DFT results

## H-passivated Si(100)-(2×1), each dimer atom bonded to one H, reaction Si-H* + HfBr4 → Si-HfBr3* + HBr (ligand exchange on a hydrogen-ended surface), surface supercell of 1.18 nm²
r2SCAN+rVV10 results
remark: not checked against measurements
E_ads of the unreacted molecule (negative = bound): -0.46 eV
reaction energy after desorption of the gaseous product, relative to the separated reactants: 1.41 eV
pre-desorption reaction energy, from separated reactants to adsorbed products: 1.02 eV
ΔE_des of the gaseous product: 0.39 eV

## hydroxylated α-cristobalite SiO₂(101) with 4.9 single silanols per nm², reaction O-MoCl4* + BEt3 → O-MoEtCl3* + BEt2Cl (ligand swap with a co-reactant; following O-H* + MoCl5 → O-MoCl4* + HCl; the grafted Mo is bonded to one O of the surface), surface supercell of 1.63 nm²
r2SCAN+rVV10 results
remark: not checked against measurements
E_ads of the unreacted molecule (negative = bound): -0.43 eV
reaction energy after desorption of the gaseous product, relative to the separated reactants: -0.18 eV
pre-desorption reaction energy, from separated reactants to adsorbed products: -0.39 eV
ΔE_des of the gaseous product: 0.21 eV